With r²SCAN+rVV10, we obtain for Pt2AgAu3 (space group Cmcm, #63) a volumetric mass density of 18.37 g cm⁻³, a decomposition energy ΔEd (compound minus competing phases) of 70 meV/atom, an atomization energy per atom of 4.44 eV/atom and a DOS(EF) of 0.33 per eV per atom.

With HSE06 with spin-orbit coupling, we obtain for YCuS2 (space group Pnma) a SOC-induced band gap narrowing (HSE06) of 0.01 eV.

With r²SCAN+rVV10, we obtain for the (001) surface of Li6Bi7Te14 (space group P2/m) a surface formation energy of 0.23 J m⁻².

With r²SCAN+rVV10, we obtain for NiFeZr8Ru7Te8 (space group F-43m, #216) a heat of formation of -0.67 eV/atom.

Calculations on CdInAsTe (space group Pmn2_1, #31) with r²SCAN yield a cell volume per atom of 31.6 A^3/atom.

With PET-MAD, we obtain for the (001) surface of AuHf30SbC15TeBr28 (space group Cm) a ΔE_ads of undissociated H2O (relaxed and computed with an ML potential) of -0.65 eV.

With r²SCAN, we obtain for Mg15Te4Se11 (space group P-3m1, #164) a modulus of elasticity in shear of 42 GPa and a Young's modulus of 103 GPa.

Calculations on TlIn(BO3)2 (space group R-3, #148) with r²SCAN+rVV10, averaged at 300 K yield an avg. mh* of 1.61 m_e.

With r²SCAN+U+rVV10, we obtain for CuTaO3 (space group R-3c, #167) a heat of formation of -2.35 eV/atom.

With r²SCAN, we obtain for the (10-14) WMoNi2P4 surface (space group P-6m2, #187) an O adsorption energy (r2SCAN) of -0.79 eV, a C adsorption energy (r2SCAN) of 1.77 eV and a r²SCAN adsorption energy difference ΔE_C* − ΔE_O* of 2.56 eV.

Calculations on CuTe (space group R3m, #160) with r²SCAN+rVV10 yield a volumetric mass density of 6.66 g cm⁻³, a decomposition energy ΔEd (compound minus competing phases) of 65 meV/atom, an atomization energy per atom of 3.32 eV/atom and a DOS(EF) of 0.60 per eV per atom. In experiments on CuTe (Pmmn), the density is 7.1 g/cm³ and the cohesive energy is 578 kJ/mol (heats of formation).

Calculations on Na3PtO4 (space group P2/c, #13) with r²SCANh yield a heat of formation of -1.26 eV/atom.

With r²SCAN+rVV10, we obtain for ReN2H (space group Pmn2_1, #31) a heat of formation of -0.28 eV/atom.

With PBEsol, we obtain for the (110) surface of Ti13Ir4Pd15N6 (space group Pm-3m) a surface formation energy of 2.50 J m⁻².

With r²SCAN, we obtain for CsBa3Ni8Ge2As6 (space group P4/mmm, #123) an incompressibility of 57 GPa.

Calculations on GaAsO3 (space group P-1, #2) with r²SCAN+rVV10 yield a calculated energy band gap of 4.02 eV.

With r²SCAN, we obtain for BaB4N5H (space group P2_1/c, #14) a modulus of elasticity in shear of 27 GPa and a Young's modulus of 69 GPa.

With r²SCAN+U, we obtain for Al3VO6 (space group Pc) a cell volume per atom of 8.9 A^3/atom.

With r²SCAN, we obtain for the (13-41) CaW6O12 surface (space group R-3, #148) a surface formation energy of 1.44 J m⁻².

Calculations on Rb2Os2O9 (space group P-1, #2) with HSE06 yield a calculated smallest direct gap of 2.73 eV.

With LDA, we obtain for Pt3Hg2Zn2 (space group C2/m, #12) a heat of formation of -0.27 eV/atom.

With r²SCAN+rVV10, we obtain for CaMgSbCl (space group R-3m, #166) a magnetization M of 0.00 μ_B/atom.

With HSE06, we obtain for K2Sc3InSe6 (space group C2/m, #12) a calculated energy band gap of 1.74 eV.

With r²SCAN, we obtain for the (111) Li2RhSb surface (space group F-43m, #216) (remark: on the second side of (111), nearest to Rh) a r2SCAN E_act for surface dissociation of H2 (gas-phase initial state) of 0.13 eV, a ΔE‡_diss(H2*, r²SCAN) of 0.19 eV, a r2SCAN TS energy for H2 dissociation relative to the gas-phase molecule and clean surface of 0.13 eV and a final-state energy for H2 dissociation onto adjacent sites (r2SCAN) of -0.72 eV.